{"formula": "clean a-InGaZnO4 surface", "case": "etch step COF2(g) → COF (on 1 Ga and 1 O) + F (on 2 Zn), with the surface's O-Ga and In-O formed (COF2 breaking its C-F bond), 1.16 nm² surface cell", "xc": "r2SCAN+rVV10", "remark": "not checked against measurements; a higher saddle may lie on the way; one patch of a glass that a learned potential made; the path starts from an adduct; the saddle covers only a later part of the step; the saddle covers only part of the step", "backward barrier [eV]": 0.74}
{"formula": "regular hafnium–oxygen bond near the interface of HfO2 on GaAs(110)", "case": "1.8 Å into the amorphous HfO2 from interface 1, the upper (110) face of GaAs against HfO2, total charge 0, reaction: Hf-O + H2 → Hf-H + H-O", "xc": "r2SCAN+rVV10", "remark": "one path at one site in one model; the products have a lower arrangement; not checked against measurements", "backward barrier [eV]": 0.28}
{"formula": "O vacancy in the interfacial region of orthorhombic Hf0.5Zr0.5O2(100) on amorphous Al2O3", "case": "1.3 Å into the amorphous Al2O3 from interface 1, total charge 0, reaction: the O vacancy + H2 → 2 H on its cations", "xc": "HISS", "remark": "one path at one site in one model; not checked against measurements", "backward barrier [eV]": 2.35}
{"formula": "(2×1)-reconstructed Si0.5Ge0.5(100) surface with each dimer atom terminated by one hydrogen atom", "case": "etch step (*GeH)(*Si)2SiH + Cl2(g) → (*Si)2SiHCl + *GeHCl (Cl2 breaking the Si-Ge dimer bond), reacting Si initially bonded to H (1.49 Å), Si (2.35 Å), Si (2.36 Å) and Ge (2.46 Å), breaking the 2.46 Å bond, cell area 1.22 nm²", "xc": "HSE06-D3(BJ)//r2SCAN+rVV10 with a ωB97M-V cluster correction", "remark": "r2SCAN+rVV10 missed its lab check on barriers; a lower path may exist; for an etchant aimed at that atom, though a free one may go elsewhere; one random arrangement of the alloy; the molecule's second half may instead land elsewhere or escape", "backward barrier [eV]": 4.00}
{"formula": "a Ga dangling bond (backed by two As and one O) near the interface of Al2O3 on cation-terminated In0.5Ga0.5As(001)", "case": "0.5 Å into the In0.5Ga0.5As from interface 1, the upper cation-terminated (001) face of In0.5Ga0.5As against Al2O3, total charge 0, reaction: among the atoms of Ga• + NH3, a step that breaks N-H and forms Ga-H and Al-O", "xc": "HISS", "remark": "one path at one site in one model; a more direct path may be much lower; an end point may not be fully relaxed; the path dips below its end; the products have a lower arrangement; not checked against measurements", "backward barrier [eV]": 0.34}
{"formula": "threefold-coordinated Si atom with one dangling bond and three O neighbours, near the interface between SiO2 and Si0.5Ge0.5(001) strained to the Si lattice", "case": "3.6 Å into the amorphous SiO2 from interface 2, total charge 0, reaction: Si-H + H′2 → Si-H′ + HH′", "xc": "r2SCAN meta-GGA", "remark": "one path at one site in one model; an end point may not be fully relaxed; the path dips below its end; the same calculation in HSE06 missed its lab check", "backward barrier [eV]": 2.56, "E_FS − E_IS [eV]": -0.22}
{"formula": "a Si dangling bond (backed by one Ge, one O and one Si) near the interface of HfO2/SiO2 on Si0.5Ge0.5(001) strained to Si", "case": "0.4 Å into the Si0.5Ge0.5 from interface 4, the lower (001) face of Si0.5Ge0.5 against SiO2, total charge +1, reaction: Si-H → bare Si + H in a nearby bond", "xc": "HISS", "remark": "one path at one site in one model; the same calculation in HSE06 missed its lab check", "backward barrier [eV]": 1.02}
{"formula": "near-interface Si dangling bond (back bonds: 2 Si, 1 O) in HfSiO4 on Si(001)", "case": "0.7 Å into the Si from interface 1, the upper (001) face of Si against HfSiO4, total charge 0, reaction: Si• + H2O → Si-OH + H", "xc": "r2SCAN+rVV10", "remark": "one path at one site in one model; the released atom ends up bonded, not free; more than one step, with one saddle converged; not checked against measurements", "backward barrier [eV]": 1.02}
{"formula": "H/Ge(100)-(2×1) with H-Ge-Ge-H dimers", "case": "etch step (*Ge)GeH3 + *Ge-H → *Ge + *Ge + GeH4(g) (GeH4 leaving, with a neighbour's H; once the site has reacted with 2 H2), 1.28 nm² surface cell", "xc": "r2SCAN+rVV10", "remark": "this method missed its lab check on barriers; may include the relief of strain in an etched pit", "backward activation energy E_a,b (adsorbed products as reference) [eV]": 0.40}
{"formula": "oxygen vacancy close to the Ge(001)–GeO2 interface in structural model 2", "case": "1.5 Å into the Ge from interface 1, total charge +1, reaction: Ge-H-Ge → Ge-Ge + H on a nearby anion", "xc": "r2SCAN meta-GGA", "remark": "one path at one site in one model; the products have a lower arrangement; not checked against measurements", "backward barrier [eV]": 1.41, "E_FS − E_IS [eV]": -0.58}